the reaction (CH3)3CNH2* → CH3C(CH3)CH3* + NH2* on N-terminated ε-TaN(10-11) by r2SCAN+rVV10//rev-vdW-DF2 (remark: the same calculation in rev-vdW-DF2 missed its lab check; further bonds break past the saddle) → E_TS − E_IS, with the adsorbed reactant as initial state 1.28 eV, E_TS relative to the gas-phase reactant -0.87 eV
SiH3I* dissociation to SiH3* + I* on Si-terminated IrSi(011) (cell axes ordered b < a < c) by optB88-vdW//rev-vdW-DF2 (remark: the same calculation in rev-vdW-DF2 missed its lab check; the saddle has no imaginary mode on a rigid slab; it probably has a faster way to split; the saddle is mainly another motion than the bond's breaking) → E_TS − E_IS, with the adsorbed reactant as initial state 0.05 eV, E_TS relative to the gas-phase reactant -0.54 eV
the reaction tmeda* → CH3N(CH3)CH2CHN(CH3)CH3* + H* on Ni/Si-terminated NiSi(010) (axes b < a < c), tmeda: tetramethylethylenediamine by optB88-vdW//rev-vdW-DF2 (remark: the same calculation in rev-vdW-DF2 missed its lab check) → E_TS − E_IS, with the adsorbed reactant as initial state 1.08 eV, E_TS relative to the gas-phase reactant -0.49 eV
dissociation of adsorbed CH2CHCH into adsorbed CH2CHC and H on the Co/Si-terminated CoSi(100) surface by r2SCAN+rVV10//rev-vdW-DF2 (remark: the same calculation in rev-vdW-DF2 missed its lab check; the slab's lower magnetic state isn't used) → E_TS − E_IS, with the adsorbed reactant as initial state 0.98 eV
Mo(C2H5)Cl3(a) → Mo(C2H4)Cl3(a) + H(a) on the Mo(110) facet by optB88-vdW//rev-vdW-DF2 (remark: the same calculation in rev-vdW-DF2 missed its lab check; a bond is so stretched that an adsorbate may be little more than its pieces) → E_TS − E_IS, with the adsorbed reactant as initial state 0.68 eV
reaction Ru(cyclo[CH2CHCHCHCHCH])* → Ru* + cyclo[CH2CHCHCHCHCH]* on Ru/Si-terminated CsCl-type RuSi(110) by rev-vdW-DF2 (remark: this method missed its lab check; a much lower path may exist; DFT didn't follow the whole path) → E_TS − E_IS, with the adsorbed reactant as initial state 1.92 eV
CH3C(CH2)CH3* dissociation to CH3C(CH2)CH2* and H* on the Mo/N termination of β-Mo2N(001) by optB88-vdW//rev-vdW-DF2 (remark: the same calculation in rev-vdW-DF2 missed its lab check) → E_TS − E_IS, with the adsorbed reactant as initial state 0.46 eV, E_TS relative to the gas-phase reactant -0.98 eV
dissociation of adsorbed CH2NH2 into adsorbed CH2NH and H on the Co/Si-terminated CoSi2(110) surface by rev-vdW-DF2 (remark: this method missed its lab check) → E_TS − E_IS, with the adsorbed reactant as initial state 0.82 eV